According to PET-OMAD-S (machine-learned potential), TaNb3C4 in Pm-3m has an E_form of -0.64 eV/atom.
According to DFT (PBEsol), ordered In0.5Ga0.5P in P3m1, trigonal has an E_form of -0.26 eV/atom.
According to DFT (PBEsol), Au3Ag2 in P4/m, tetragonal has an E_form of -0.06 eV/atom.
According to rev-vdW-DF2, PtPd3Te4Se4 in Cm, monoclinic has an E_form of -0.31 eV/atom.
At the r2SCAN+rVV10 level, Sc4NbCo5 in P4/mmm, tetragonal (remark: doubtful: it includes the strain energy of another functional's geometry) shows an E_form of -0.29 eV/atom.
According to r2SCAN+D3(BJ), Na3BrI2 in I4/mmm, tetragonal (remark: doubtful: it includes the strain energy of another functional's geometry) has an E_form of -1.77 eV/atom.
According to HSE06 hybrid DFT, a 2D sheet of IrCo3Te8 in C2/m, monoclinic (1 monolayer) (remark: doubtful: it includes the strain energy of another functional's geometry) has an E_form of -0.16 eV/atom.
According to MACE-MPA-0 (machine-learned potential), Mo2SiGe3 in Cm has an E_form of -0.22 eV/atom.